Computed values

- Al3O3N (R-3m), electrons: HSE06 + spin-orbit coupling (S²σ/τ)_max at T = 300 K 2.5 ×10¹⁰ W/(m K² s), (S²σ/τ)_max at T = 600 K 7.1 ×10¹⁰ W/(m K² s), (S²σ/τ)_max at T = 900 K 13 ×10¹⁰ W/(m K² s)